Computed values

| crystal | space group | method | result |
|---|---|---|---|
| SrMgAu2Zn2 | P-3m1 | r²SCAN | interband ε2 at 0.5 eV 47; interband ε2 at 0.75 eV 18; interband ε2 at 1 eV 15; interband ε2 at 1.25 eV 19; interband ε2 at 1.5 eV 18; interband ε2 at 2 eV 13 |
| AgHg2InSe4 | Cm | r2SCAN+rVV10 | bulk modulus 45 GPa |